Simulation summary

C (space group Fd-3m), Al on C's site next to a vacancy of C, charge 0, spin 1/2, about Cs symmetry, nucleus: C with 3 C at 1.51 to 1.52 Å and 1 Al at 2.06 Å, with the most spin; DD-PBE0 on HSE06 geometries; ¹³C isotropic hyperfine parameter a_iso: 100 MHz; axial component b of the carbon-13 hyperfine tensor (A∥ = a + 2b): 32.7 MHz; site spin magnetisation (Voronoi-cell integration): 0.289 electrons
3C-carborundum (space group F-43m, No. 216), iron replacing silicon (Fe(Si)), 3C polytype, charge 0, spin 2, about C3v symmetry, nucleus: C with 3 Si at 1.88 to 1.90 Å and 1 Fe at 1.99 Å, 1.99 Å from the atom with the most spin; DD-PBE0 on HSE06 geometries (remark: may be spin-contaminated); ¹³C isotropic hyperfine parameter a_iso: -7.87 MHz; axial component b of the carbon-13 hyperfine tensor (A∥ = a + 2b): -3.71 MHz; site spin magnetisation (Voronoi-cell integration): -0.132 electrons